CaTiAsBr in Pmm2 (on the lattice of CaTiAsI) was studied in PBEsol, where its magnetic moment equals 0.50 Bohr magnetons per atom.
MgI2 in P4/mmm was studied in PBE+D3(BJ), where its formation enthalpy equals -0.84 eV atom⁻¹. In experiments on MgI2 (trigonal, P-3m1), the formation enthalpy is -364 kJ/mol, or -1.26 eV/atom.